First-principles data

monoclinic RbTlSe5 (No. 8) by r2SCAN+rVV10 -> ΔHf -0.45 eV atom⁻¹
monoclinic Cs3Co2F9 (No. 15) by r2SCAN+U shifted to the HSE06 gap -> refractive index in the long-wavelength limit 1.56, optical permittivity ε_opt 2.42, 589 nm refractive index 1.57, optical anisotropy Δn in the long-wavelength limit 0.033, birefringence at a wavelength of 589 nm 0.037, Abbe number 40